DFT results

A surface Ru atom (bonded to 9 Ru, and to Cl of the adsorbate; level with the adsorbate-free surface's top heavy atom; one of 11 alike) beside reacted SnCl4 (split into Sn (on Ru) and 4 × Cl (on Ru)) on clean Ru(0001) (adsorption density 0.99 nm⁻²) was studied in RPBE ΔSCF on r²SCAN+rVV10 geometries (remark: its lab check passed, but had no case like this; other products may be lower), where its core-level Ru 3d5/2 binding energy (from the Fermi level, calibrated to one measured line) equals 279.76 eV and its core-level Ru 3d5/2 binding-energy shift (relative to the substrate's own line) equals -0.24 eV.
Within RPBE ΔSCF on r²SCAN+rVV10 geometries, a surface Ru atom (bonded to 6 Al and 4 Ru, and to Cl of the adsorbate; level with the adsorbate-free surface's top heavy atom; one of 2 alike) beside reacted SiMe2Cl2 (split into C2H6Si (on Ru) and 2 × Cl (on Al and Ru)) on pristine RuAl (110) facet (adsorption density 1.00 nm⁻²) (remark: its lab check passed, but had no case like this; its calibration, in a metal, may not carry over; other products may be lower) is found to have a core-level Ru 3d5/2 binding energy (from the Fermi level, calibrated to one measured line) of 278.62 eV.